Simulation summary

According to PBE, the TaReSi4 (100) surface in C2/m (t_film = 7.9 Å) has a density of states N(E) averaged over approximately E_F ± 0.2 eV of 0.577 states/eV per atom.

According to PBE, AlGaAs2 in P-4m2 has a mean atomic volume of 24 Å^3/atom.

According to PBEsol, Zn6S4SeTe in P3m1 has a calculated energy gap between occupied and unoccupied states of 0.153 eV and a calculated widest gap in the density of states around E_F of 0.382 eV.

According to PBE, Se(P) in zinc-blende aluminum monophosphide (1 out of 27) has an a of 5.515 Å, a mean distance between the dopant and its 4 nearest neighbours of 2.541 Å and a relative variation of the volume per atom of 0.161 %.

According to SevenNet-0 (machine-learned potential), the (10-10) surface of VCrSe2 in P-3m1 (12.6 Å film) (remark: not the ground state) has a surface energy σ of 0.3 J m⁻².

According to PBE, Pb4HfZr3S12 in Pm has a hole conductivity effective mass (directional harmonic mean) of 0.548 m0.

At the PBEsol level, Pd(Cu) (site 1 of 2) in kesterite copper zinc tin sulphide (+2% biaxial strain in the (001) plane, 1/8 doping) (remark: doubtful) shows a net spin magnetisation per cell of 0.380 μB and a largest local magnetic moment (spin contribution) of 0.161 μB.

According to EAM (force field), the Co3Pd4 (100) surface in C2/m (t_film = 15.7 Å) has a surface energy σ of 1.8 J m⁻².

According to HSE06@PBE, the BaGa2As2 (010) surface in P2_1/c (t_film = 20.2 Å) has a calculated VBM–CBM gap of 1.1 eV.

At the r²SCAN+D3(BJ) level, a 2D sheet of BiSbS3 in R3m (2L) (remark: doubtful) shows an E_vac − E_VBM of 5.9 eV.

According to PBEsol, a (101) film of Al2Cu (about 10 Å thick, with Ir for the outermost Cu) has a calculated VBM–CBM gap of 0.0 eV.

At the PBEsol level, a 2D sheet of Fe2AsCl in P4mm (1 layer thick) shows a density of states N(E) averaged over approximately E_F ± 0.2 eV of 0.391 states/eV per atom, an electron spin polarization in an energy window around E_F of 38.89 % and a largest local magnetic moment (spin contribution) of 2.267 μB.